First-principles data

HfTaN3 (space group Pnma); r2SCAN+rVV10; DFT (r2SCAN+rVV10) work of adhesion to the copper (001) surface 1.96 J m-2; γ_int with Cu(001) (r²SCAN+rVV10) 1.68 J m-2; wetting ratio with the copper (001) surface calculated using r2SCAN with the rVV10 van der Waals correction 0.48
Lu2Ni5B4 (space group C2/m); r2SCAN+rVV10; DFT (r2SCAN+rVV10) work of adhesion to the copper (001) surface 3.20 J m-2
Sc2NiAl8 (space group P4/mmm), partner: Cu(001); r2SCAN+rVV10; DFT (r2SCAN+rVV10) work of adhesion to the copper (001) surface 3.34 J m-2
Fe3Co7 (space group C2/m); r2SCAN+rVV10; DFT (r2SCAN+rVV10) work of adhesion to the copper (001) surface 3.90 J m-2; wetting ratio with the copper (001) surface calculated using r2SCAN with the rVV10 van der Waals correction 0.953
Er11Co4Al9 (space group Cmmm); r2SCAN+rVV10; DFT (r2SCAN+rVV10) work of adhesion to the copper (001) surface 1.11 J m-2